Calculated properties

When a surface Ta atom (bonded to 5 N, and to O of the adsorbate; 0.5 Å below the adsorbate-free surface's top heavy atom; one of 4 alike) beside intact adsorbed Ti(OiPr)4 on bare cubic TaN(100), distorted (coverage 0.65 per nm²) is calculated with RPBE ΔSCF on r²SCAN+rVV10 geometries (remark: its lab check passed, but had no case like this; the thin slab distorts; the surface is metastable, as it has a lower form; the slab is probably too thin, so it may be 0.4 eV off), the Ta 4f7/2 BE shift from the substrate signal is -0.09 eV.